SrTh2H6 (Immm), (031) surface by DFT-r2SCAN => surface energy σ 0.8 J m-2
SSb<sub>2</sub>Te<sub>2</sub> (Pnma), (201) slab by r2SCAN+rVV10 => surface energy σ 0.2 J m-2
gurimite (Ba<sub>3</sub>O<sub>8</sub>V<sub>2</sub>), (0001) slab by DFT-r2SCAN => surface energy σ 0.6 J m-2
CuK<sub>2</sub>O<sub>4</sub>Ti (P-4n2), (110) slab by r2SCAN+rVV10 (remark: may be polar) => surface energy σ 0.6 J m-2
Lu2Ta3ReRu8OsSn5 (I-4m2), (001) surface by DFT-r2SCAN => surface energy σ 2.1 J m-2
Fe<sub>3</sub>Sc<sub>2</sub>V (P6<sub>3</sub>/mmc), (10-10) slab by DFT-r2SCAN => surface energy σ 1.9 J m-2
BCo<sub>3</sub> (Cmcm), (023) slab by DFT-r2SCAN => surface energy σ 2.6 J m-2
CoHf<sub>4</sub>Pd<sub>11</sub> (C2/m), (100) slab by DFT-r2SCAN => surface energy σ 2.0 J m-2
As<sub>2</sub>BaHg<sub>2</sub>O<sub>8</sub> (P2<sub>1</sub>/c), (100) slab by DFT-r2SCAN => surface energy σ 0.5 J m-2
Ir2WO6 (P2/c), (032) surface by DFT-r2SCAN => surface energy σ 1.7 J m-2
Al<sub>3</sub>Nb<sub>15</sub>Sn<sub>2</sub> (P4<sub>2</sub>/m), (001) slab by DFT-r2SCAN => surface energy σ 2.2 J m-2
InNbS<sub>2</sub> (P-6m2), (0001) slab by DFT-r2SCAN => surface energy σ 0.1 J m-2
AgCu<sub>3</sub>S<sub>8</sub> (R-3), (10-11) slab by r2SCAN+rVV10 => surface energy σ 0.5 J m-2
HLi<sub>2</sub>N<sub>3</sub>Tc<sub>2</sub> (P6<sub>3</sub>/mmc), (0001) slab, same orientation, cut at a different position by DFT-r2SCAN => surface energy σ 1.9 J m-2
Mn<sub>5</sub>PdPt<sub>4</sub> (C2/m), (310) slab by DFT-r2SCAN => surface energy σ 1.9 J m-2
O<sub>7</sub>V<sub>3</sub> (C2/c), (110) slab by DFT-r2SCAN (remark: may be polar) => surface energy σ 0.6 J m-2
AgSbSe (P2<sub>1</sub>/c), (001) slab by r2SCAN+rVV10 => surface energy σ 0.3 J m-2
LuMn4C4 (I4/m), (110) surface by DFT-r2SCAN => surface energy σ 2.2 J m-2
Nb3V2Mn7 (R3m), (02-21) surface by DFT-r2SCAN => surface energy σ 2.3 J m-2
Be5Te3Se2 (I-4m2), (118) surface by DFT-r2SCAN => surface energy σ 0.5 J m-2
Mn2NbSn (Fm-3m), (110) surface by DFT-r2SCAN => surface energy σ 1.4 J m-2
As<sub>3</sub>Ir<sub>4</sub> (Pnma), (011) slab by DFT-r2SCAN => surface energy σ 1.0 J m-2
BFeMn (Cmcm), (010) slab by DFT-r2SCAN => surface energy σ 2.0 J m-2
FeNi<sub>7</sub> (P-6m2), (10-10) slab by DFT-r2SCAN => surface energy σ 2.2 J m-2
Ca<sub>2</sub>N<sub>4</sub>TiV (P2<sub>1</sub>/m), (10-1) slab by DFT-r2SCAN => surface energy σ 1.2 J m-2
ReSiTa<sub>2</sub> (P4<sub>2</sub>/nbc), (110) slab by DFT-r2SCAN => surface energy σ 2.4 J m-2
CdBr2Cl3 (P1), (012) surface by r2SCAN+rVV10 (remark: may be polar) => surface energy σ 0.2 J m-2
Hf<sub>5</sub>MnSb<sub>3</sub> (P6<sub>3</sub>/mcm), (0001) slab by DFT-r2SCAN => surface energy σ 1.3 J m-2
BCo<sub>6</sub>Si<sub>2</sub> (P-62m), (11-20) slab by DFT-r2SCAN => surface energy σ 2.3 J m-2
L12 Pt<sub>3</sub>Zr (Pm-3m), (211) slab by DFT-r2SCAN => surface energy σ 2.2 J m-2
Mo2B2O9 (C2), (001) surface by DFT-r2SCAN => surface energy σ 0.1 J m-2
NaSbF6 (Ia-3), (100) surface by DFT-r2SCAN => surface energy σ 0.2 J m-2